amorphous InGaZnO4 of low density (5.24 g/cm³), O atom (neighbours Ga at 1.82 Å (which has 4 O), Ga at 1.91 Å (4 O), Ga at 1.92 Å (4 O); 1.84 Å from the defect) at an O vacancy (charge +2; the missing O was bonded to 1 In and 2 Ga; nearest metals Ga at 1.9 Å, Ga at 2.2 Å, In at 2.7 Å, Ga at 3.2 Å and Zn at 3.5 Å)
functional: r²SCAN
remark: not checked against measurements; a learned potential made the glass; without the cell's charged background, about 0.2 eV higher per unit of positive charge; with the core hole its sign may differ
initial-state O 1s binding-energy shift (relative to its element's mean in the defect-free film): 0.75 eV
initial-state O 1s binding-energy shift (relative to the same atom without the defect): 0.71 eV

α-cristobalite SiO<sub>2</sub> (101) with silanol number α<sub>OH</sub> = 4.9 nm⁻² (single silanols), Hf atom (in C6H15HfO3; bonded to 3 O, and to 2 O of the surface) of the adsorbed product of the step O-Hf(OiPr)3* + H2O → O-Hf(OH)(OiPr)2* + iPrOH (earlier: Hf(OiPr)4 monomer binds at O-H and loses OiPr as iPrOH), adsorbed at an areal density of 0.61/nm²
functional: r2SCAN on r2SCAN+rVV10 geometries
remark: the product may have lower forms
Bader charge of Hf (ground state): 2.59 e
Bader charge of Hf (with the core hole, counting its charge): 2.74 e
adsorbate's gain of Bader electrons with the core hole (which overstates the charge transfer): 0.28

clean (0001) surface of ruthenium, reaction TaCl5 → TaCl4* + Cl* at a full inhibitor layer of aniline (bound by aniline → C6H6N* + ½ H2; 1.9 per nm²), cell footprint 1.57 nm²
functional: r2SCAN+rVV10
remark: not checked against measurements; the inhibitors move aside, over an unknown barrier
reaction energy (from the separated reactants to the adsorbed products): -2.91 eV

elemental silicon (Si), Al<sub>Si</sub>–Va<sub>Si</sub> pair, charge -2, spin 1/2, about C2h symmetry, nucleus: Si with 3 Si at 2.35 to 2.41 Å and 1 Al at 2.74 Å, with the most spin, mean of 4 alike
functional: DD-PBE0 on HSE06 geometries
remark: the isotropic part lacks core polarization
isotropic ²⁹Si hyperfine coupling a: -134 MHz
axial ²⁹Si hyperfine coupling b (A∥ = a + 2b): -14.1 MHz